## tetragonal intermetallic Zr₃MoRu₂ in P4/mmm, no. 123
r²SCAN results
density of states within about 0.2 eV of the Fermi level: 0.664 states/eV per atom

## hexagonal lanthanum scandium nitride LaSc₃N₄ in P-6m2, no. 187
r²SCAN results
formation energy: -1.77 eV/atom

## beta-cristobalite AlPO4 in F-43m
GGA-PBEsol results
shear modulus (Hill average): 37.60 GPa
Young's modulus (Hill average): 102.5 GPa
elastic constant C11: 150.8 GPa
elastic constant C12: 110.9 GPa
elastic constant C44: 57.45 GPa
measured: AlPO4 (α-quartz type, P3121): shear modulus = 33.02 GPa (298 K, Hill average from single-crystal constants, ultrasonic pulse)

## GaRhF6 in R-3, on the lattice of InRhF6
r²SCAN results
computed smallest direct gap: 1.817 eV

## tetragonal iron platinum silicide FePtSi₂ in P4/mmm, no. 123
PBEsol+DMFT results
largest lasting moment of a d shell in the paramagnet: 1.112 μB
largest instantaneous moment of a d shell: 1.889 μB

## kesterite SnZnCu₂Se₄ in I-4, no. 82, -3% uniaxial strain along [001], other dimensions held
HSE results
computed band gap: 0.80 eV
measured: unstrained SnZnCu2Se4 (tetragonal, I-4): band gap = 1.0 eV

## Al2NP in Pmn21
LDA results
formation energy: -0.90 eV/atom

## trigonal TiSiC₂ in P3m1, no. 156
LDA results
computed band gap: 1.03 eV

## MgZnO2 in Pmn21, +1.6% biaxial strain in the (001) plane
GGA-PBEsol results
energy relative to the unstrained cell: 2.236 meV/atom
mean in-plane stress, positive in tension: 1.936 GPa

## tetragonal intermetallic Sc₂MnFeAu₈ in I4/mmm, no. 139
PBEsol+SOC results
remark: doubtful: it includes the strain energy of another functional's geometry
energy of mixing from ScMnAu4 and ScFeAu4 in the P4/mmm structure: 0.965 meV/atom

## tetragonal intermetallic Ta₄NiAl in I422, no. 97, on the lattice of Zr4NiAl
rMS-RPBEl results
density of states within about 0.2 eV of the Fermi level: 0.999 states/eV per atom

## hexagonal lithium chloride LiCl in P6₃/mmc, no. 194
r²SCAN results
static dielectric constant: 20.7
measured: LiCl (Fm-3m): static permittivity = 11.1